A V_Sr (q = 0) center (3-fold site) in BiSr₅As₂ [I4/mcm, no. 140] (32-atom supercell) was studied in BEEF-vdW, where its density of electronic states g(E) within roughly 0.4 eV on either side of the Fermi level equals 0.255 states/eV per atom. A V_N (q = 0) center (4-fold site) in Zr₅N₅O₂ [C2/m, no. 12] (36-atom supercell) was studied in GGA-PBEsol, where its density of electronic states g(E) within roughly 0.4 eV on either side of the Fermi level equals 0.174 states/eV per atom.